Simulation summary

formula, space group, method, shear elastic modulus [GPa], Young's modulus E [GPa]
TaV3C, Pnma, GGA-PBEsol, 137, 347
Mg2ZrRh3, #164, r2SCAN meta-GGA, 69, 179
MnGe2Se4, #12, r²SCAN+U+rVV10, 16, 42
YMg5Pd6, #65, r2SCAN meta-GGA, 24, 66